First-principles data

Ag₂CuIn (I4/mmm, No. 139), cell parameters taken from Pd₂CuIn; DFT-LDA; density of states within about 0.2 eV of the Fermi level: 0.253 states/eV per atom; mean Fermi velocity: 13.70 10⁵ m/s
SrAuAs (P6̄m2, No. 187); DFT-LDA; density of states within about 0.2 eV of the Fermi level: 0.242 states/eV per atom; mean Fermi velocity: 3.750 10⁵ m/s
CuPt-ordered In₀.₅Al₀.₅P, -3% biaxial strain in (0001), no Poisson relaxation; PET-OMat-S+D3(BJ) (machine-learned potential) (remark: without LO-TO splitting); highest zone-center phonon: 451 cm-1
Y₃InO (Pm3̄m, No. 221); HSE; volume: 21.7 Å³/atom
InGa₂BP₄ (Cm, No. 8); r²SCAN; mean distance from P to its nearest neighbour: 2.128 Å
IrNiCu₄ (P4/mmm, No. 123); PBEsol+DMFT; largest lasting moment of a d shell in the paramagnet: 0.217 μB; largest instantaneous moment of a d shell: 1.000 μB; mass enhancement of the quasiparticles: 1.224
Cu₂CdI₄ (P4̄2m, No. 111); GFN1-xTB (tight binding); volume: 34.0 Å³/atom
Ba₂ScTiO₆ (Fm3̄m, No. 225); DFT-LDA; Poisson's ratio (Hill average): 0.271; longitudinal speed of sound in a polycrystal: 6.918 km/s; transverse speed of sound in a polycrystal: 3.877 km/s; elastic Debye temperature: 546.9 K
In₂Ga₃As₃Sb₂ (R3m, No. 160); TPSS; calculated band gap: 0.00 eV
ordered YTe₀.₅Se₀.₅ (P4mm, No. 99); DFT-LDA; calculated band gap: 0.00 eV
K3TlF4 (Pm-3m); r2SCAN+D3(BJ)-ATM; mean electronic relative permittivity: 2.494; long-wavelength refractive index (mean over directions): 1.579; birefringence (extraordinary less ordinary index): 0.000
Pb₂NiN₂ (Fmmm, No. 69); HSE (remark: doubtful); calculated band gap: 1.13 eV